Computed values

## Ag3VO4 (space group C2/c), -2.25% biaxial strain in the (001) plane, other dimensions held
DFT-PBEsol results
calculated band gap: 0.7 eV